Calculations on the reaction SiH4(g) → SiH3* + H* (dissociative adsorption) at two top atoms that surface each other across a trough (bare Si and bare Si) on Si(110) surface with its remaining dangling bonds terminated by H (1.25 nm² supercell) with r2SCAN+rVV10 yield a Si-Si distance at the transition state (a bond that the reaction forms) of 2.98 Å, a H-Si distance at the transition state (a bond that the reaction forms) of 2.18 Å, a Si-H distance at the transition state (a bond that the reaction breaks) of 1.57 Å and a lower bound on the transition state's imaginary frequency of 398 cm-1.